TbAgGa2 in Pnma / r2SCAN+rVV10 / volume 18.9 Å³/atom
CuRuO4 in I41md / r²SCAN / mass loss as O2 in the first decomposition step 2.3 %
Ni2TiSi in P63/mmc, (0001) facet, spin polarization neglected / r²SCAN / surface energy 2.35 J/m2
AgGe2Te3 in P-1 / the study of doping limits (r2SCAN+rVV10, against HSE06's band edges) / p-type pinning energy relative to the VBM -0.03 eV / CBM energy minus n-type Fermi-level pinning energy 0.48 eV / lesser of the p-type doping limit above E_V and the n-type doping limit below E_C -0.03 eV
BiF4 in I41/amd / r²SCAN / volume 14.2 Å³/atom
Ni8Al in I4/mmm / r²SCAN / calculated E_gap 0.00 eV
thallium carbodiimide (Tl2CN2) in P-1 / HSE / calculated E_g^dir 2.44 eV / calculated band gap with SOC 2.02 eV
AgPdF4 in C2/m / HSE / calculated E_gap 1.53 eV